Relaxed structures from a DFT study of these cases:
- an O vacancy with added S near the interface of amorphous Al2O3 on β-Ga2O3(-201)
- an O vacancy near the interface of amorphous Al2O3 on β-Ga2O3(-201)

They can include metastable forms and reference structures, such as a clean host or a free molecule. Learned potentials proposed many of the starting structures, and made any amorphous part.

A periodic cell (Al48Ga60O161S, charge +5, net moment 1 μB), relaxed in r2SCAN:
270
Lattice="10.5862 0 0 0.3246 10.5813 0 0 0 25.3893" pbc="T T T"
Al 0.487 9.95 0.055
Ga 3.665 6.632 0.233
Ga 5.967 8.593 0.256
Ga 9.909 2.256 0.374
Ga 7.891 0.159 0.477
Ga 1.69 4.235 0.461
O 3.382 4.839 0.824
O 5.453 6.875 0.77
O 7.616 9.088 1.034
O 4.81 9.966 1.031
O 0.997 2.673 1.102
O 0.404 5.52 1.07
O 9.63 0.483 1.206
O 3.889 1.913 1.246
O 6.191 4 1.152
O 8.386 6.137 1.157
O 6.685 1.43 1.268
O 8.773 3.394 1.348
O 2.613 7.693 1.274
O 10.496 8.496 1.31
O 1.878 10.43 1.312
Ga 6.471 5.843 2.04
Ga 4.339 3.759 2.106
Ga 2.081 1.593 2.248
Ga 1.042 7.172 2.236
Ga 8.705 8.009 2.196
Ga 3.197 9.263 2.186
Ga 5.095 0.798 2.431
Ga 7.278 2.884 2.501
Ga 9.386 4.939 2.463
Ga 10.855 10.092 2.653
O 4.948 5.292 3.138
O 7.119 7.351 3.131
O 2.773 3.19 3.177
O 3.343 0.353 3.274
O 5.516 2.512 3.332
O 7.672 4.623 3.344
O 9.899 6.697 3.252
O 2.074 6.016 3.416
O 4.302 8.173 3.384
O 1.508 8.809 3.4
O 0.653 1.052 3.502
O 10.516 3.908 3.548
O 9.267 9.429 3.452
O 6.467 10.239 3.492
O 8.344 1.753 3.592
Ga 3.784 6.485 3.935
Ga 5.995 8.521 4.001
Ga 7.804 0.087 4.141
Ga 10.027 2.243 4.147
Ga 1.653 4.346 4.054
Ga 3.197 0.485 5.132
Ga 9.76 6.841 5.12
Ga 5.385 2.615 5.186
Ga 7.572 4.734 5.192
Ga 1.393 8.905 5.238
O 4.89 0.931 5.711
O 9.268 5.174 5.739
O 3.069 9.403 5.748
O 7.077 3.058 5.756
O 3.663 6.582 5.846
O 0.846 7.242 5.752
O 4.223 3.801 5.93
O 1.481 4.452 5.927
O 6.422 5.925 5.936
O 8.612 8.02 5.922
O 5.864 8.684 5.881
O 7.694 0.226 5.98
O 2.058 1.666 5.95
O 9.883 2.351 5.996
O 10.801 10.109 5.966
Ga 0.51 1.076 6.948
Ga 2.67 3.208 6.925
Ga 4.845 5.356 6.885
Ga 1.894 6.196 6.94
Ga 7.059 7.465 6.912
Ga 4.098 8.316 6.912
Ga 9.242 9.534 6.945
Ga 6.256 10.441 6.936
Ga 8.117 1.975 6.982
Ga 10.302 4.098 6.973
O 5.277 7.089 7.94
O 9.332 0.705 7.965
O 6.549 1.399 7.979
O 0.928 2.855 7.999
O 8.749 3.518 8.014
O 3.101 4.98 7.951
O 0.362 5.602 8.042
O 2.539 7.727 7.971
O 7.465 9.193 7.958
O 4.724 9.842 7.979
O 1.509 0.025 8.239
O 3.67 2.16 8.202
O 5.855 4.309 8.207
O 8.078 6.427 8.212
O 10.248 8.479 8.255
Ga 3.226 0.454 8.712
Ga 5.375 2.601 8.672
Ga 7.569 4.74 8.662
Ga 9.777 6.793 8.791
Ga 1.377 8.904 8.754
Ga 9.248 0.772 9.788
Ga 0.835 2.981 9.832
Ga 2.966 5.123 9.775
Ga 5.138 7.25 9.767
Ga 7.344 9.318 9.791
O 4.625 5.593 10.426
O 6.818 7.663 10.412
O 9.018 9.726 10.449
O 0.279 1.336 10.462
O 8.058 1.979 10.503
O 2.494 3.488 10.494
O 3.089 0.599 10.598
O 5.229 2.725 10.555
O 7.517 4.86 10.57
O 1.859 6.323 10.643
O 3.999 8.415 10.603
O 1.22 9.038 10.643
O 6.171 10.516 10.558
O 10.285 4.179 10.699
O 9.639 6.858 10.728
Ga 8.672 3.495 11.415
Ga 5.747 4.471 11.406
Ga 6.489 1.442 11.507
Ga 1.333 0.232 11.61
Ga 3.534 2.304 11.592
Ga 0.382 5.724 11.641
Ga 7.834 6.621 11.626
Ga 2.476 7.855 11.63
Ga 4.638 9.949 11.576
Ga 10.067 8.675 11.673
O 6.896 3.168 12.427
O 2.847 9.573 12.635
O 4.683 1.108 12.661
O 1.971 1.792 12.653
O 6.328 5.951 12.667
O 8.509 8.068 12.724
O 10.69 10.233 12.687
O 7.5 0.424 12.813
O 0.65 7.475 12.797
O 5.69 8.894 12.811
O 9.626 2.624 12.889
O 4.401 3.847 12.858
O 1.352 4.688 12.924
O 8.962 5.19 12.894
O 3.483 6.814 12.947
Ga 9.187 0.893 13.316
Ga 0.796 2.999 13.375
Ga 3.081 5.089 13.42
Ga 5.202 7.239 13.385
Ga 7.372 9.333 13.39
Al 6.098 3.463 13.955
S 8.477 4.545 14.243
Al 2.756 9.739 14.376
Al 4.585 1.151 14.466
Al 0.51 7.733 14.566
O 6.163 1.879 14.813
O 4.408 10.103 14.885
O 1.285 0.274 15.141
O 9.1 1.045 15.184
O 0.698 2.926 15.236
O 5.521 4.514 15.237
O 8.088 5.877 15.207
O 2.115 8.292 15.166
O 3.484 2.309 15.336
O 3.023 5.103 15.252
O 0.398 6.132 15.341
O 5.521 7.398 15.259
O 7.271 9.556 15.256
O 9.92 8.809 15.496
Al 6.313 5.947 15.867
Al 7.209 0.94 16.049
Al 1.86 1.745 15.995
Al 5.555 9.143 16.135
Al 10.603 10.43 16.111
Al 9.709 2.636 16.229
Al 4.037 3.842 16.156
Al 9.576 5.787 16.266
Al 1.743 5.451 16.426
Al 8.367 8.766 16.616
O 7.929 2.605 16.769
O 5.568 0.327 16.903
Al 2.365 8.481 16.947
O 10.181 4.331 17.13
O 0.084 1.429 17.162
O 3.981 9.149 17.241
O 8.605 10.455 17.285
O 6.742 5.368 17.443
O 9.075 7.018 17.438
O 6.756 8.316 17.426
O 2.636 4.272 17.457
O 1.655 6.922 17.476
O 1.048 9.565 17.458
O 2.57 1.121 17.553
O 5.044 3.519 17.691
Al 4.092 0.265 17.886
Al 6.921 3.48 18.03
Al 1.059 0.514 18.351
Al 7.948 6.031 18.492
Al 3.811 4.209 18.776
Al 7.802 0.588 18.937
Al 0.633 7.461 18.938
Al 10.117 4.197 18.97
O 8.355 4.365 18.997
O 6.675 1.983 19.076
Al 6.556 8.424 19.211
O 4.409 0.527 19.627
O 10.722 5.808 19.565
O 4.206 5.647 19.684
O 4.866 8.457 19.734
O 0.454 2.961 19.807
O 7.424 6.966 19.819
O 2.145 7.975 19.761
O 7.556 9.717 19.788
O 9.214 0.738 19.887
O 10.31 8.619 19.908
O 1.211 0.214 20
O 3.481 3.003 20.002
Al 5.23 2.154 20.23
Al 3.655 7.241 20.201
Al 1.926 3.132 20.815
Al 4.37 9.844 20.82
O 5.845 3.794 20.93
Al 9.09 9.639 20.936
Al 10.55 1.322 20.957
Al 1.246 9.184 20.966
Al 5.062 5.353 21.402
Al 0.324 5.842 21.365
Al 7.991 6.567 21.487
O 1.684 4.707 21.679
O 9.23 5.268 21.815
O 2.918 9.491 21.821
O 5.428 1.541 21.907
O 1.556 1.883 21.944
O 4.118 6.896 21.857
O 10.622 10.266 21.943
O 0.888 7.365 22.023
O 8.665 8.096 21.984
O 5.55 9.385 22.056
O 9.509 2.246 22.237
O 6.428 6.297 22.18
O 7.864 0.044 22.298
Al 6.198 0.133 22.65
Al 5.66 3.162 22.729
O 4.325 4.4 22.79
Al 8.904 3.76 22.912
Al 5.475 7.734 22.872
Al 2.674 4.771 23.195
Al 9.269 0.702 23.268
O 7.203 3.693 23.505
Al 3.098 9.435 23.614
Al 1.732 1.752 23.678
Al 8.643 8.342 23.745
Al 0.981 7.385 23.769
O 6.891 8.169 24.02
O 3.039 0.564 24.105
O 2.077 3.423 24.16
O 2.22 6.158 24.213
O 4.283 8.213 24.218
O 9.856 7.063 24.254
O 1.519 8.97 24.275
O 5.902 0.18 24.401
O 0.25 1.051 24.365
O 5.328 2.336 24.414
O 9.78 4.186 24.387
O 9.426 9.773 24.429
O 8.302 1.679 24.688
Al 4.413 0.929 25.208
Al 6.916 2.88 25.206
Al 9.588 5.669 25.304

A periodic cell (Al48Ga60O161S, charge +6), relaxed in r2SCAN:
270
Lattice="10.5862 0 0 0.3246 10.5813 0 0 0 25.3893" pbc="T T T"
Al 0.511 9.931 0.039
Ga 6.013 8.659 0.17
Ga 3.742 6.615 0.273
Ga 7.858 0.132 0.41
Ga 9.934 2.228 0.35
Ga 1.754 4.192 0.5
O 5.498 6.916 0.814
O 3.432 4.826 0.869
O 7.676 9.049 1.031
O 1.027 2.63 1.103
O 0.459 5.469 1.095
O 4.824 9.939 1.107
O 9.631 0.452 1.167
O 6.244 4.006 1.181
O 8.443 6.097 1.153
O 6.708 1.424 1.255
O 3.94 1.898 1.257
O 2.651 7.671 1.279
O 10.531 8.469 1.3
O 1.892 10.408 1.312
O 8.825 3.366 1.353
Ga 6.503 5.84 2.022
Ga 4.393 3.722 2.105
Ga 3.255 9.249 2.149
Ga 2.124 1.56 2.232
Ga 1.079 7.156 2.225
Ga 8.741 7.986 2.178
Ga 5.11 0.76 2.417
Ga 7.309 2.865 2.476
Ga 9.416 4.917 2.463
Ga 10.88 10.073 2.621
O 2.804 3.163 3.185
O 4.993 5.264 3.164
O 9.933 6.677 3.249
O 7.174 7.314 3.159
O 3.355 0.337 3.281
O 5.552 2.481 3.335
O 7.714 4.593 3.348
O 2.092 6.01 3.435
O 4.309 8.163 3.423
O 1.525 8.785 3.392
O 0.672 1.024 3.501
O 9.308 9.401 3.461
O 6.482 10.225 3.514
O 8.35 1.741 3.6
O 10.533 3.9 3.574
Ga 3.814 6.46 3.913
Ga 1.68 4.327 4.023
Ga 6.023 8.493 3.965
Ga 7.833 0.061 4.111
Ga 10.043 2.22 4.104
Ga 3.208 0.456 5.109
Ga 9.765 6.836 5.091
Ga 5.407 2.59 5.165
Ga 7.575 4.721 5.167
Ga 1.398 8.877 5.207
O 4.88 0.927 5.74
O 7.076 3.062 5.796
O 9.256 5.185 5.763
O 3.665 6.557 5.848
O 0.831 7.237 5.79
O 3.049 9.402 5.784
O 2.075 1.639 5.939
O 4.253 3.775 5.939
O 1.495 4.444 5.913
O 8.618 7.995 5.93
O 5.867 8.661 5.869
O 7.699 0.212 5.966
O 9.877 2.335 5.971
O 6.434 5.895 5.953
O 10.805 10.075 5.966
Ga 0.513 1.045 6.885
Ga 2.693 3.186 6.873
Ga 10.306 4.085 6.903
Ga 4.854 5.336 6.874
Ga 1.912 6.171 6.914
Ga 7.058 7.447 6.89
Ga 4.107 8.286 6.873
Ga 9.238 9.517 6.92
Ga 6.263 10.415 6.898
Ga 8.123 1.953 6.955
O 9.331 0.699 7.949
O 0.932 2.832 7.904
O 3.101 4.952 7.948
O 5.271 7.062 7.924
O 7.463 9.181 7.941
O 6.559 1.369 7.995
O 2.551 7.696 7.983
O 4.74 9.805 7.982
O 8.79 3.49 8.058
O 0.373 5.542 8.082
O 1.484 0.034 8.249
O 3.65 2.16 8.226
O 5.849 4.298 8.247
O 8.058 6.417 8.235
O 10.231 8.473 8.265
Ga 3.226 0.425 8.649
Ga 7.574 4.716 8.633
Ga 5.374 2.576 8.652
Ga 9.776 6.775 8.733
Ga 1.375 8.889 8.705
Ga 0.799 2.979 9.666
Ga 5.087 7.246 9.727
Ga 9.188 0.793 9.751
Ga 2.933 5.124 9.753
Ga 7.291 9.347 9.751
O 4.58 5.598 10.44
O 6.755 7.695 10.381
O 8.964 9.754 10.436
O 0.213 1.399 10.463
O 7.978 1.968 10.514
O 2.395 3.499 10.501
O 3.063 0.571 10.553
O 5.18 2.731 10.565
O 7.511 4.864 10.598
O 1.842 6.338 10.626
O 3.969 8.395 10.605
O 1.193 9.037 10.608
O 6.121 10.515 10.571
O 9.597 6.832 10.715
O 10.346 4.06 10.89
Ga 8.541 3.475 11.422
Ga 5.69 4.488 11.42
Ga 1.315 0.191 11.513
Ga 6.414 1.433 11.528
Ga 3.498 2.263 11.512
Ga 7.765 6.687 11.564
Ga 2.464 7.851 11.624
Ga 10.021 8.701 11.628
Ga 4.603 9.919 11.567
Ga 0.376 5.848 11.652
Ga 0.657 3.092 12.438
O 6.794 3.185 12.486
O 1.904 1.8 12.552
O 2.816 9.572 12.605
O 10.669 10.241 12.633
O 4.591 1.109 12.671
O 6.308 5.968 12.671
O 8.455 8.094 12.69
O 7.426 0.426 12.826
O 0.616 7.518 12.759
O 5.628 8.874 12.835
O 9.517 2.627 12.877
O 4.301 3.856 12.893
O 1.245 4.737 12.952
O 8.952 5.2 13.034
O 3.418 6.792 13
Ga 9.14 0.876 13.223
Ga 5.142 7.222 13.432
Ga 7.305 9.333 13.418
Ga 2.964 5.078 13.524
Al 5.83 3.41 13.952
S 8.233 4.689 14.228
Al 2.701 9.759 14.334
Al 4.441 1.136 14.475
Al 0.465 7.766 14.537
O 6.001 1.853 14.84
O 4.32 10.093 14.913
O 1.275 0.395 15.03
O 9.127 1.02 15.081
O 7.976 5.944 15.146
O 9.344 4.091 15.219
O 2.008 8.409 15.192
O 5.441 4.523 15.27
O 2.868 5.01 15.33
O 0.433 6.225 15.305
O 5.43 7.39 15.319
O 7.157 9.576 15.281
O 3.373 2.325 15.406
O 9.848 8.852 15.389
Al 10.605 10.426 15.912
Al 6.221 5.953 15.959
Al 9.319 2.472 16.102
Al 6.917 0.848 16.152
Al 1.913 1.61 16.156
Al 5.44 9.121 16.229
Al 3.988 3.856 16.274
Al 9.692 5.729 16.258
Al 1.695 5.505 16.62
Al 8.338 8.754 16.592
O 0.217 1.861 16.844
O 7.71 2.466 16.766
O 5.403 0.294 16.98
Al 2.218 8.635 16.99
O 8.541 10.476 17.224
O 0.157 4.683 17.259
O 8.989 7 17.29
O 3.87 9.16 17.31
O 0.914 9.828 17.365
O 6.696 5.337 17.501
O 1.585 7.078 17.536
O 6.735 8.344 17.463
O 2.82 4.445 17.601
O 2.473 1.118 17.718
O 5.096 3.408 17.741
Al 3.97 0.231 18.052
Al 6.927 3.421 18.098
Al 7.999 6.011 18.434
Al 0.721 0.71 18.472
O 8.568 4.332 18.734
Al 8.018 0.601 18.925
Al 3.973 4.199 18.886
Al 10.356 4.244 18.952
Al 0.771 7.406 19.124
O 6.829 1.929 19.172
O 9.664 1.026 19.335
Al 6.703 8.45 19.266
O 4.498 0.517 19.718
O 4.367 5.665 19.727
O 0.221 5.819 19.704
O 0.662 2.994 19.799
O 7.587 6.95 19.805
O 2.285 7.992 19.832
O 5.009 8.483 19.778
O 7.844 9.702 19.784
O 10.427 8.637 19.941
O 1.353 0.216 19.998
O 3.615 2.985 20.084
Al 3.803 7.256 20.248
Al 5.359 2.1 20.317
Al 2.07 3.126 20.885
O 5.956 3.756 20.929
Al 4.503 9.841 20.922
Al 0.095 1.352 20.962
Al 1.397 9.258 20.961
Al 9.162 9.404 21.088
Al 5.148 5.314 21.419
Al 0.4 5.787 21.489
Al 8.075 6.463 21.491
O 1.775 4.68 21.75
O 9.299 5.181 21.837
O 10.64 10.295 21.845
O 4.209 6.887 21.903
O 3.024 9.514 21.88
O 5.532 1.486 21.989
O 1.618 1.874 21.988
O 6.505 6.243 22.132
O 0.958 7.332 22.073
O 8.764 7.96 22.059
O 5.699 9.329 22.102
O 9.529 2.2 22.154
O 8.25 10.563 22.267
Al 6.287 0.083 22.798
Al 5.704 3.127 22.814
O 4.386 4.374 22.76
Al 8.951 3.695 22.922
Al 5.582 7.669 22.908
Al 9.311 0.671 23.247
Al 2.771 4.753 23.255
O 7.271 3.716 23.513
Al 1.818 1.731 23.73
Al 3.193 9.435 23.678
Al 1.085 7.364 23.813
Al 8.713 8.204 23.845
O 3.142 0.564 24.142
O 6.997 7.932 24.055
O 2.157 3.404 24.2
O 4.38 8.21 24.243
O 0.293 1.025 24.333
O 2.329 6.15 24.251
O 9.972 6.976 24.295
O 1.592 8.968 24.284
O 5.362 2.419 24.431
O 9.86 4.092 24.393
O 9.491 9.708 24.378
O 6.317 10.503 24.535
O 8.324 1.648 24.635
Al 4.587 0.983 25.175
Al 6.907 2.89 25.187
Al 9.653 5.578 25.319

A periodic cell (Al48Ga60O161S, charge +5, net moment 1 μB), relaxed in r2SCAN:
270
Lattice="10.5862 0 0 0.3246 10.5813 0 0 0 25.3893" pbc="T T T"
Al 0.454 9.924 0.039
Ga 3.707 6.628 0.247
Ga 5.975 8.664 0.163
Ga 9.899 2.236 0.338
Ga 7.824 0.137 0.413
Ga 1.72 4.202 0.468
O 3.406 4.832 0.811
O 5.465 6.926 0.803
O 7.64 9.051 1.012
O 1.004 2.634 1.068
O 6.227 4.008 1.138
O 0.42 5.476 1.062
O 8.407 6.111 1.146
O 4.78 9.95 1.083
O 9.596 0.461 1.158
O 6.675 1.437 1.232
O 3.91 1.908 1.23
O 2.622 7.686 1.259
O 10.499 8.481 1.29
O 1.859 10.423 1.295
O 8.833 3.388 1.357
Ga 6.497 5.861 2.004
Ga 4.374 3.746 2.074
Ga 3.224 9.267 2.146
Ga 2.102 1.585 2.219
Ga 1.057 7.175 2.216
Ga 8.721 8.009 2.176
Ga 5.089 0.79 2.401
Ga 7.303 2.891 2.449
Ga 9.415 4.934 2.459
Ga 10.865 10.106 2.619
O 2.789 3.194 3.144
O 4.977 5.287 3.117
O 7.159 7.343 3.141
O 9.927 6.699 3.235
O 3.344 0.371 3.27
O 5.545 2.512 3.309
O 7.703 4.619 3.328
O 2.091 6.026 3.4
O 4.306 8.19 3.39
O 1.52 8.819 3.373
O 9.292 9.434 3.446
O 0.658 1.058 3.486
O 6.482 10.257 3.477
O 8.351 1.772 3.582
O 10.539 3.922 3.561
Ga 3.811 6.488 3.886
Ga 1.684 4.35 4.026
Ga 6.016 8.53 3.95
Ga 7.824 0.1 4.109
Ga 10.039 2.254 4.123
Ga 3.239 0.517 5.107
Ga 5.434 2.638 5.149
Ga 9.799 6.861 5.09
Ga 7.609 4.755 5.158
Ga 1.427 8.94 5.197
O 4.924 0.969 5.716
O 9.291 5.208 5.747
O 0.874 7.285 5.737
O 3.09 9.45 5.746
O 7.108 3.094 5.771
O 3.693 6.607 5.808
O 5.902 8.723 5.843
O 2.114 1.698 5.939
O 4.273 3.825 5.901
O 1.521 4.48 5.901
O 6.466 5.956 5.898
O 8.666 8.043 5.915
O 7.737 0.262 5.96
O 9.915 2.384 5.987
O 10.857 10.143 5.971
Ga 4.886 5.391 6.826
Ga 4.141 8.35 6.85
Ga 0.569 1.112 6.925
Ga 2.729 3.242 6.892
Ga 10.347 4.131 6.946
Ga 1.94 6.229 6.886
Ga 7.096 7.496 6.859
Ga 9.289 9.568 6.913
Ga 6.303 10.477 6.903
Ga 8.162 2.008 6.963
O 3.14 5.011 7.905
O 5.322 7.132 7.866
O 2.592 7.757 7.943
O 7.513 9.232 7.918
O 9.381 0.749 7.955
O 6.608 1.428 8.001
O 0.992 2.883 7.953
O 0.408 5.645 8.005
O 4.784 9.862 7.975
O 8.799 3.543 8.053
O 3.738 2.217 8.225
O 5.892 4.38 8.186
O 8.098 6.476 8.221
O 1.576 0.087 8.263
O 10.287 8.539 8.258
Ga 7.603 4.786 8.645
Ga 3.309 0.498 8.702
Ga 5.452 2.67 8.668
Ga 9.82 6.837 8.738
Ga 1.437 8.946 8.717
Ga 2.985 5.188 9.715
Ga 5.15 7.339 9.663
Ga 7.379 9.374 9.73
Ga 9.3 0.816 9.763
Ga 0.977 2.993 9.77
O 4.628 5.711 10.35
O 6.812 7.743 10.366
O 0.327 1.403 10.454
O 2.597 3.536 10.465
O 3.985 8.446 10.539
O 9.023 9.803 10.454
O 6.168 10.532 10.54
O 3.216 0.674 10.64
O 8.092 2.005 10.605
O 5.431 2.888 10.583
O 10.432 4.276 10.551
O 7.556 4.846 10.636
O 1.896 6.393 10.596
O 1.255 9.102 10.616
O 9.64 6.909 10.702
Ga 8.888 3.555 11.179
Ga 5.705 4.681 11.401
Ga 6.481 1.418 11.461
Ga 4.643 9.897 11.502
Ga 1.398 0.292 11.594
Ga 3.622 2.407 11.623
Ga 0.434 5.802 11.578
Ga 7.844 6.749 11.581
Ga 2.481 7.905 11.603
Ga 10.091 8.732 11.633
O 2.057 1.839 12.644
O 6.34 6.095 12.6
O 2.888 9.621 12.615
O 5.027 1.647 12.749
O 9.724 2.677 12.749
O 0.638 7.507 12.744
O 8.508 8.162 12.718
O 10.743 10.277 12.651
O 7.505 0.525 12.849
O 4.35 4.037 12.775
O 5.677 9.002 12.822
O 1.343 4.748 12.885
O 8.985 5.176 12.894
O 3.473 6.92 12.981
Ga 9.237 0.955 13.185
Ga 0.885 3.034 13.364
Ga 5.207 7.332 13.392
Ga 7.361 9.423 13.436
O 7.234 3.63 13.474
Ga 3.023 5.218 13.486
Al 5.514 2.995 13.928
S 8.479 4.318 14.014
Al 2.708 9.72 14.362
Al 0.384 7.718 14.506
O 4.332 9.943 14.981
O 1.248 0.267 15.117
O 9.118 1.069 15.077
O 6.062 1.705 15.098
O 7.957 5.48 15.088
O 1.966 8.288 15.133
O 0.697 2.958 15.223
O 5.294 4.295 15.191
O 0.216 6.106 15.241
O 2.834 5.063 15.305
O 5.522 7.28 15.282
O 7.184 9.601 15.3
O 9.808 8.822 15.414
Al 4.589 0.909 15.574
O 3.401 2.233 15.567
Al 6.187 5.695 15.723
Al 7.461 0.963 15.915
Al 10.585 10.393 16.014
Al 1.727 1.676 16.135
Al 9.72 2.681 16.178
Al 9.423 5.791 16.206
Al 3.874 3.844 16.256
Al 5.35 8.951 16.301
Al 1.49 5.319 16.473
Al 8.247 8.769 16.59
O 7.978 2.637 16.718
Al 2.117 8.411 16.924
O 5.113 0.173 17.077
O 10.614 1.435 17.057
O 10.237 4.413 17.092
O 8.535 10.481 17.235
O 8.827 7.022 17.277
O 3.743 8.907 17.343
O 6.626 5.308 17.351
O 1.392 6.865 17.449
O 0.824 9.534 17.445
O 2.559 4.274 17.541
O 6.655 8.376 17.509
O 2.33 0.958 17.677
O 4.987 3.468 17.727
Al 6.874 3.429 17.996
Al 3.714 -0.001 18.169
Al 7.772 6.046 18.411
Al 0.618 0.464 18.49
Al 3.783 4.175 18.828
Al 7.922 0.602 18.922
O 8.31 4.399 18.892
Al 10.077 4.214 18.987
Al 0.611 7.401 19.012
O 6.716 1.923 19.054
Al 6.572 8.492 19.293
O 9.557 0.872 19.462
O 10.659 5.796 19.613
O 4.226 5.639 19.664
O 4.342 0.491 19.756
O 0.469 3.007 19.799
O 7.419 6.977 19.803
O 2.138 7.904 19.768
O 4.861 8.507 19.766
O 7.712 9.727 19.795
O 10.289 8.579 19.938
O 1.291 0.099 20.028
O 3.465 2.976 20.045
Al 3.681 7.233 20.196
Al 5.236 2.086 20.254
Al 1.914 3.13 20.836
O 5.832 3.722 20.9
Al 10.597 1.28 20.97
Al 1.274 9.13 20.997
Al 4.38 9.828 20.97
Al 9.064 9.417 21.066
Al 5.042 5.289 21.37
Al 0.301 5.807 21.411
Al 7.971 6.457 21.468
O 1.666 4.694 21.703
O 9.217 5.184 21.803
O 4.124 6.867 21.846
O 5.451 1.462 21.937
O 1.533 1.859 21.95
O 2.916 9.431 21.899
O 10.562 10.236 21.874
O 0.868 7.351 22.038
O 8.658 7.957 22.037
O 6.407 6.203 22.119
O 5.613 9.303 22.098
O 9.46 2.172 22.156
O 8.171 10.557 22.27
O 4.292 4.364 22.729
Al 6.202 0.074 22.774
Al 5.616 3.11 22.762
Al 8.882 3.682 22.895
Al 5.497 7.635 22.892
Al 2.675 4.748 23.207
Al 9.238 0.654 23.251
O 7.193 3.686 23.464
Al 1.75 1.718 23.696
Al 3.109 9.4 23.69
Al 0.997 7.348 23.792
Al 8.632 8.203 23.824
O 6.918 7.916 24.035
O 3.071 0.54 24.113
O 2.08 3.395 24.156
O 2.236 6.136 24.214
O 4.294 8.161 24.228
O 0.234 1.011 24.318
O 9.889 6.968 24.267
O 1.51 8.943 24.286
O 5.286 2.396 24.386
O 9.785 4.093 24.362
O 9.417 9.701 24.381
O 6.243 10.49 24.51
O 8.272 1.651 24.631
Al 6.828 2.869 25.143
Al 4.517 0.963 25.154
Al 9.595 5.569 25.305
